| Crystal | Space group | Method | Result |
|---|---|---|---|
| Cu1 Lu1 Ni1 Zn1 | R3m | r²SCAN | D(E) averaged from about 0.2 eV below to about 0.2 eV above EF 0.498 states/eV per atom; average Fermi velocity 6.006 10⁵ m/s; orientationally averaged unscreened plasma frequency 6.045 eV; Drude ħω_p (ab-plane component) 6.709 eV; c-axis unscreened plasma energy 4.430 eV; ⟨ρλ⟩ (orientational average) 9.571 10⁻¹⁶ Ω m² |
| MoN | P63/mmc | HISS | softest optical mode frequency at q = 0 (negative if unstable) 132.3 cm-1 |
| RbVSe2 | I-4m2 | r²SCAN | ΔHf -1.09 eV per atom |
| YPt3Ga4 | P4/mmm | PET-OMat-S (machine-learned potential) | volume per atom 18.7 A^3/atom |